Simulation summary

Crystal	Symmetry	System	Theory	Remark	Result
Sr-site-substituted SrTiO3 in the perovskite structure (1 Ca per 8 f.u.)	-	P-4m2, cell relaxed at zero pressure, pseudocubic frame with a ≤ b ≤ c	LDA	the same calculation in r2SCAN+rVV10 missed its lab check; functionals disagree on whether it's polar; omits the quantum motion that keeps real SrTiO3 non-polar	soft-mode frequency along a 41 cm-1; soft-mode frequency along b 41 cm-1; soft-mode frequency along c 86 cm-1; soft-mode share of the ionic permittivity along a 0.80; soft-mode share of the ionic permittivity along b 0.80; soft-mode share of the ionic permittivity along c 0.86
Gd-doped m-ZrO2 (P21/c), 6.25 cat% Gd, with 1.56% compensating O vacancies	-	zero stress, one Zr30Gd2O63 special quasirandom structure (SQS)	r2SCAN+rVV10	not checked against measurements	Hill bulk modulus 179 GPa; Hill shear modulus 85 GPa
a-SiO2 (4.1 OH/nm²)	-	reaction MoOF4 → MoOF3* + F* at a full inhibitor layer of acetic acid (bound by AcOH + OH* → C2H3O2* + H2O; 3.4 per nm²), less one molecule per cell,, 1.45 nm² periodic slab model	r2SCAN+rVV10	one patch of a glass that a learned potential made; the slab has a lower form	reacting Mo-O distance at the transition state 1.96 Å; reacting F-Si distance at the transition state 1.65 Å; reacting Mo-F distance at the transition state 2.35 Å; reacting O-Si distance at the transition state 2.22 Å
CaAuBi	P63mc	r2SCAN structure	LAK + Boltzmann transport with a constant mean free path	not checked against measurements; without dispersion, so weakly bound layers or chains may lie too far apart; its Fermi surface is small, so slight doping could change this greatly	transverse orbital magnetoresistance Δρ/ρ (averaged over three axes, with field times mean free path at 100 T nm) 7.0 %; transverse orbital magnetoresistance Δρ/ρ (averaged over three axes, with field times mean free path at 1000 T nm) 180 %; longitudinal orbital magnetoresistance Δρ/ρ (averaged over three axes, with field times mean free path at 100 T nm) 2.9 %; longitudinal orbital magnetoresistance Δρ/ρ (averaged over three axes, with field times mean free path at 1000 T nm) 25 %
amorphous indium-gallium oxide (1:1 In:Ga)	-	H atom (neighbours Ga at 1.70 Å (which has 3 O), Ga at 1.72 Å (3 O); nearest O at 2.67 and 2.73 Å) at an O vacancy holding two H (charge +2; as one H on metal and a hydroxyl; the missing O was bonded to 1 In and 2 Ga; nearest metals Ga at 1.8 Å, Ga at 1.9 Å, In at 2.4 Å, Ga at 3.4 Å and In at 3.8 Å)	HSE06 on r2SCAN geometries	such values missed their lab check, which had only other elements; a learned potential made the glass	quadrupole coupling C_Q of ²H 0.086 MHz; field-gradient asymmetry η 0.27
2-atom Mo cluster on a single sheet of h-BN	-	unreacted adsorbed state	r2SCAN+rVV10	this method missed its lab check; the flat form isn't level	energy of the heaped or upright form less the flat-lying form 0.15 eV
WHBr on W(110)	-	-	rev-vdW-DF2	-	shortest bond from adsorbate W to surface W 2.50 Å; shortest bond from adsorbate Br to surface W 2.75 Å; shortest bond from adsorbate H to surface W 1.90 Å; W-Br bond length within the adsorbate 2.53 Å; W-H bond length within the adsorbate 1.83 Å
W/N co-substituted rutile TiO2 (1 Ti-site W and 2 O-site N per 8 f.u.)	-	most stable ordering identified (Cm), optimized at zero stress, undistorted rutile axes labeled so that a ≤ b	PBEsol	the same calculation in r2SCAN+rVV10 missed its lab check; the cell is polar, so this may be a frozen ferroelectric's response; undoped rutile TiO2 comes out much too soft	soft-mode frequency along a 44 cm-1; soft-mode frequency along b 44 cm-1; soft-mode frequency along c 60 cm-1; soft-mode share of the ionic permittivity along a 0.37; soft-mode share of the ionic permittivity along b 0.37; soft-mode share of the ionic permittivity along c 0.31
monoclinic HfO2	P2_1/c	Ta–C complex (Ta_Hf–C_O), charge +2, at a 3-fold site of O, C1 symmetry, atom: the defect's C, with 1 O, 1 Ta and 1 Hf as neighbours	r2SCAN	-	single-atom (Einstein) wavenumber (stiffest axis, with all other atoms held) 821 cm-1; single-atom (Einstein) wavenumber (middle axis, with all other atoms held) 615 cm-1; single-atom (Einstein) wavenumber (softest axis, with all other atoms held) 392 cm-1
tetragonal (P4mm) BaTiO3(001) sandwiched between SrO-terminated SrRuO3(001) electrodes under short-circuit conditions	-	17 cation layers, TiO2-terminated, cubic perovskite SrRuO3 strained to match the film, abrupt interfaces, single domain	PBEsol on r2SCAN+rVV10 geometries	not checked against measurements; a band edge may be pinned at the Fermi level	out-of-plane electric field in the film (negative if it opposes the polarization) -2.0 MV/cm
hydroxylated rutile SnO2(110), with 4.7 terminal OH and 4.7 bridging OH per nm², after adsorbing 4.7 HF per nm²	-	reaction HF(g) → HF(surface, split or whole), in-plane supercell area: 1.29 nm2	r2SCAN+rVV10	not checked against measurements; sensitive to the slab's thickness	mean reaction energy (from zero up to this coverage) -1.10 eV; mean reaction energy (from 3.1 per nm² up to this coverage) -1.17 eV
gas-phase reaction Zr(OiPr)4 → ZrH(OiPr)3 + Me2CO	-	-	transition-state theory on ωB97M(2)//ωB97M-V	not checked against measurements; the saddle lies below the separated products	log10 of the high-pressure rate constant in s⁻¹ (200 °C) -8.7; log10 of the high-pressure rate constant in s⁻¹ (300 °C) -5.0; log10 of the high-pressure rate constant in s⁻¹ (400 °C) -2.4
CHC on I-precovered Ir(111) (3.9 I/nm²)	-	periodic surface cell of 1.03 square nanometres	rev-vdW-DF2	this method missed its lab check on clean surfaces	formation energy (against CH4(g) and H2(g)) 3.09 eV; change in adsorption energy from the clean surface (positive if weaker) 0.59 eV
amorphous In-Ga-Zn-O (In:Ga:Zn = 3:1:2)	-	In atom (with a share of the trapped electrons; neighbours O at 2.07, 2.13, 2.27 and 2.34 Å; nearest metal In at 2.97 Å; 1.72 Å from the defect) at an O vacancy (charge 0; the missing O was bonded to 4 In; nearest metals In at 1.7 Å, In at 2.1 Å, In at 2.2 Å, In at 2.4 Å and Ga at 3.4 Å)	r2SCAN	a learned potential made the glass; includes a lasting rearrangement of the glass	gain of s electrons in the atom's sphere (relative to the same atom without the defect) 0.13
amorphous In-Ga oxide (In:Ga = 1:2)	-	O atom (neighbours Ga at 1.91 Å (which has 4 O), In at 2.18 Å (5 O), In at 2.27 Å (6 O), In at 2.42 Å (4 O); 3.4 Å from the defect) at an O vacancy (charge +1; the missing O was bonded to 1 In and 2 Ga; nearest metals In at 2.1 Å, Ga at 2.3 Å, Ga at 2.4 Å, In at 3.1 Å and Ga at 3.5 Å)	LAK on r2SCAN geometries	not checked against measurements; a learned potential made the glass; this form is never the stable one in HSE06	isotropic ¹⁷O hyperfine coupling -69.0 MHz; principal ¹⁷O hyperfine value (smallest in size) -59.2 MHz; principal ¹⁷O hyperfine value (middle in size) -59.3 MHz; principal ¹⁷O hyperfine value (largest in size) -88.4 MHz
cubic Sc2O3	Ia-3	H–vacancy complex (H_i–V_Sc), charge state -2, at the Sc site coordinated by 6 O at 2.08–2.16 Å	r2SCAN	such values missed their lab check, which had only other elements	initial-state Sc 2p binding-energy shift from the perfect crystal (one atom 3.7 Å from the defect's centre, the lower in value of 2 sorts there) -0.85 eV; initial-state Sc 2p binding-energy shift from the perfect crystal (one atom 3.7 Å from the defect's centre, the higher in value of 2 sorts there) -0.70 eV
gas-phase reaction TaF5(PH3) → TaF5 + PH3	-	-	PBE0-D3(BJ)	-	Ta-P distance to the leaving ligand in the reactant 2.791 Å; total Wiberg-Mayer bond order to the leaving ligand 0.39; relaxed force constant of the bond that breaks 63 N/m; Bader charge on the leaving ligand in the reactant 0.16 e; electronic dissociation energy to unrelaxed fragments 100 kJ/mol
the reaction AlHI* → AlI* + H* on Al-terminated γ-TiAl(110)	-	-	RPBE//rev-vdW-DF2	no saddle, as the path falls straight to the products	energy of the proposed path's top above the adsorbed reactant 0.16 eV
wurtzite GaN with P on 4.17% of the anion sites	-	stress-free, Ga48P2N46 cell	r2SCAN+rVV10	-	mean Bader charge of Ga 1.64 e; mean Bader charge of N -1.66 e; mean Bader charge of P -1.14 e
two-atom system of uncharged As and Rb in free space	-	head-on impact, CM-frame energies, lowest electronic state obtained	scalar-relativistic PBE0	not checked against measurements	distance of closest approach (at 1 eV) 2.275 Å; distance of closest approach (at 3 eV) 2.017 Å; distance of closest approach (at 10 eV) 1.697 Å; distance of closest approach (at 30 eV) 1.415 Å; distance of closest approach (at 100 eV) 1.110 Å; distance of closest approach (at 300 eV) 0.844 Å
hydroxylated monoclinic ZrO2(-111), with 4.5 bridging OH per nm²	-	HfCl4 adsorbed on a full inhibitor layer of (dimethylamino)trimethylsilane (bound by SiMe3(NMe2) + H* → SiC3H9* + C2H7N; 3.0 per nm²), less one molecule per cell,, 1.33 nm² cell	transition-state theory on rev-vdW-DF2//r2SCAN+rVV10	not checked against measurements; with estimated vibrations	Arrhenius activation energy of molecular desorption (250 °C) 1.61 eV; log10 of the rate constant of molecular desorption in s⁻¹ (150 °C) -2.0; log10 of the rate constant of molecular desorption in s⁻¹ (250 °C) 1.7; log10 of the rate constant of molecular desorption in s⁻¹ (350 °C) 4.2
the gas-phase dissociative ionization e⁻ + SbFCl2 → SbCl2 + F⁺ + 2 e⁻	-	-	B2GP-PLYP-D3(BJ)//ωB97X-D3(BJ)	not checked against measurements	thermochemical threshold energy at 0 K 21.96 eV
a free-standing (100) film of 8 cation layers cut from cubic (fluorite, Fm-3m) CeO2	-	bare	HSE06 on r2SCAN+rVV10 geometries	not checked against measurements	surface energy (mean of both faces) 1.55 J/m²; energy relative to the bulk cubic (fluorite, Fm-3m) phase 355.2 meV per cation; magnitude of the difference between its faces' vacuum levels 0.01 eV
surface-bound IrH(PF3) on IrSi (011) in the b < a < c axis setting, Si-terminated	-	-	rev-vdW-DF2	this method missed its lab check	formation energy (against Ir(s), HF(g), PH3(g) and H2(g)) -3.13 eV
formation of the LaCl2⁺/H⁻ ion pair in electron collisions with free LaHCl2 molecules	-	-	ωB97M-V//ωB97X-D3(BJ)	not checked against measurements	thermochemical threshold energy at 0 K 8.09 eV
amorphous indium-zinc oxide (1:3 In:Zn)	-	O atom (of a hydroxyl; neighbours Zn at 1.97 Å (which has 4 O), Zn at 1.99 Å (5 O), Zn at 2.02 Å (3 O); H at 1.014 Å; 1.01 Å from the defect) at interstitial H (charge -1; as a hydroxyl; nearest metals Zn at 2.2 Å, Zn at 2.3 Å, Zn at 2.4 Å, Zn at 2.6 Å and In at 2.8 Å)	r2SCAN ΔSCF	a learned potential made the glass; it may ionize in a larger cell; metals trap two of the electrons, and in HSE06 such forms are almost never as stable as charge +1; without the cell's charged background, about 0.2 eV higher per unit of positive charge	core-level O 1s binding-energy shift (relative to its element's mean in the defect-free film) 0.74 eV
amorphous indium-zinc oxide (2:1 In:Zn)	-	O atom (bonded to 2 In and 1 Zn at 1.97 to 2.21 Å), defect-free, melt-quenched sample 2	r2SCAN with semicore states	such values missed their lab check; a learned potential made the glass	quadrupole coupling C_Q of ¹⁷O 2.42 MHz
two-atom system of uncharged K and Bi in free space	-	lowest potential curve found, separated-atom asymptote set to zero	scalar-relativistic LDA	not checked against measurements; lacks spin-orbit coupling, which matters here	interaction energy (1.8 Å apart) 9.287 eV; interaction energy (2 Å apart) 4.152 eV; interaction energy (2.2 Å apart) 1.737 eV; interaction energy (2.4 Å apart) 0.408 eV; interaction energy (2.6 Å apart) -0.468 eV; interaction energy (2.8 Å apart) -1.080 eV
C_Ni in NiSi(010) (Ni/Si-terminated, site depth 5.0 Å)	-	lattice constants ordered b < a < c, carbon displaced from the site upon relaxation	r2SCAN+rVV10 on rescaled rev-vdW-DF2 geometries	the same calculation in rev-vdW-DF2 missed its lab check on pure metals	substitution energy (C taken from gaseous CH4 minus 2 H2, Ni returned to ferromagnetic solid Ni) 4.72 eV
gas-phase reaction BH3 + NH3 → BH2(NH2) + H2	-	-	transition-state theory on CCSD(T)//PBE0-D3(BJ)	not checked against measurements; the barrier from the reactants' complex may be much higher	log10 of the rate per molecule in s⁻¹ under 100 Pa of the co-reactant (200 °C) -1.3; log10 of the rate per molecule in s⁻¹ under 100 Pa of the co-reactant (300 °C) -0.5; log10 of the rate per molecule in s⁻¹ under 100 Pa of the co-reactant (400 °C) 0.0
an O vacancy in amorphous In-Ga-Zn oxide (In:Ga:Zn = 5:1:6)	-	162-atom sample no. 4	HSE06 (relaxed in HSE06) + transition-state theory with r2SCAN prefactors	a learned potential made the glass; not checked against measurements	log10 of the defect's diffusivity in cm²/s (at 100 °C, Fermi level at the conduction band minimum, with trapping at charge 0) -18.9; log10 of the defect's diffusivity in cm²/s (at 200 °C, Fermi level at the conduction band minimum, with trapping at charge 0) -15.2; log10 of the defect's diffusivity in cm²/s (at 300 °C, Fermi level at the conduction band minimum, with trapping at charge 0) -12.7; log10 of the defect's diffusivity in cm²/s (at 400 °C, Fermi level at the conduction band minimum, with trapping at charge 0) -11.0
amorphous In-Ga-Zn oxide (In:Ga:Zn = 4:2:3)	-	O atom (bonded to 2 In, 1 Ga and 1 Zn; 3.40 Å from the defect) at interstitial H (charge -1; as H on metal; nearest metals In at 1.7 Å, In at 2.1 Å, Zn at 2.9 Å, Ga at 3.0 Å and In at 3.1 Å)	r2SCAN	not checked against measurements; a learned potential made the glass; usually not the lowest form at this charge; without the cell's charged background, about 0.2 eV higher per unit of positive charge; with the core hole its sign may differ	initial-state O 1s binding-energy shift (relative to its element's mean in the defect-free film) 0.13 eV; initial-state O 1s binding-energy shift (relative to the same atom without the defect) 0.02 eV